DFT results

r2SCAN+rVV10 gives a polar o-phase (Pca21) ZrO2 (111) film with 3 layers of metal ions and vacuum on both sides (polar axis ∥ c, surface O-to-F exchange (2 F per O) at a coverage of 4 exchanged O per 46 Å² on each face) (remark: not checked against measurements; it may have no barrier to the lower form; only metastable; the k-mesh can miss a band edge) an electron affinity from the bulk CBM at the positive polar surface of 4.89 eV and an electron affinity χ of the negatively poled surface, referenced to the bulk conduction band minimum of 5.40 eV.